Formula	Case	Method	Remark	Lower limit of log10(uptake rate on TiN(100) / uptake rate on SiO₂) at 150 °C	Lower limit of log10(uptake rate on TiN(100) / uptake rate on SiO₂) at 250 °C	Lower limit of log10(uptake rate on TiN(100) / uptake rate on SiO₂) at 350 °C	Upper limit of log10 of the uptake rate on TiN(100) over that on SiO₂ at 150 °C	Upper limit of log10 of the uptake rate on TiN(100) over that on SiO₂ at 250 °C	Upper limit of log10 of the uptake rate on TiN(100) over that on SiO₂ at 350 °C
bare TiN(100) vs. a-SiO₂, σ(OH) = 4.1 nm⁻²	initial uptake of bis(ethylbenzene)molybdenum after the inhibitor pyridine (100 Pa; a layer with a one-molecule gap in each cell wherever it stays), precursor supplied at 10 Pa	transition-state theory on r²SCAN+rVV10 (no better than guessing on published processes)	this method missed its lab check on sticking probabilities; first steps on ideal surfaces, not a film's selectivity; one patch of a glass that a learned potential made; the limits are for a further step that takes 1 s or no time; the slab has a lower form; this approach missed its lab check on selectivity; uptake on SiO2 is rough; uptake on TiN(100) is rough	-16.4	-13.3	-11.1	-14.9	-9.4	-5.7